1. TaIrTiAl (F-43m): HISS (remark: not the ground state) GH 124.1 GPa, Hill Young's modulus EH 312.1 GPa, C11 350.3 GPa, C12 146.9 GPa, C44 141.7 GPa, largest single-site spin moment (m_max) 1.888 Bohr magnetons
2. orthorhombic cobalt sulfarsenide (Pmn21), sheared by +2.4% between the [010] and [001] axes: DFT (r2SCAN) elastic strain energy 3.476 meV atom⁻¹, shearing stress 3.156 GPa
3. rhombohedral strontium bismuth selenide (Sr3Bi2Se6) (R-3m), uniaxial [1-100] strain of -0.5%: r2SCAN+D3(BJ)-ATM elastic strain energy 0.144 meV atom⁻¹, uniaxial stress (tension positive) -0.309 GPa
4. cubic barium zinc tungstate (Fm-3m): DFT (LDA) calculated Eg (direct) 3.018 eV